We ran rev-vdW-DF2 on the band of the Si-O stretch of OH bonded to Si (the lower in wavenumber of 2 such; 2 modes per cell) at the reacting site after the step O-SiMe3* + Sn(NMe2)4 → O-Sn(NMe2)3* + SiMe3(NMe2) (earlier: SiMe3(NMe2) binds at O-H and loses NMe2 as HNMe2) on α-cristobalite SiO2(101) surface with 4.9 single silanol groups per nm² (1.6 nm² cell) (remark: such values missed their lab check in r2SCAN+rVV10; the product may have lower forms) and found that its intensity-weighted average harmonic wavenumber is 881 cm⁻¹.